perovskite SrTiO3 with 4 Ca for Sr in 8 formula units (one quasi-random cell, (111) film at 0% biaxial strain, space group P1, pseudocubic axes a ≤ b ≤ c) was studied in DFT-LDA (remark: not checked against measurements; the perovskite cell's tilts and polarity may come from its cation order; omits the quantum motion that keeps real SrTiO3 non-polar; includes local shifts around the defects), where its polar displacement parallel to a averaged over titanium sites equals 0.000 Å, its mean Ti polar displacement ⟨ub⟩ equals 0.013 Å and its average polar displacement of Ti along c equals 0.129 Å.

the rutile polymorph of TiO2 ((100) film strained 25% of the way to the lattice of RhO2, space group Pnn2, the ideal rutile cell's axes) was studied in DFT (PBEsol) (remark: not checked against measurements; functionals disagree on whether it's polar; undoped rutile TiO2 comes out much too soft), where its polar displacement parallel to a averaged over titanium sites equals 0.000 Å, its mean Ti polar displacement ⟨ub⟩ equals 0.000 Å and its average polar displacement of Ti along c equals 0.061 Å.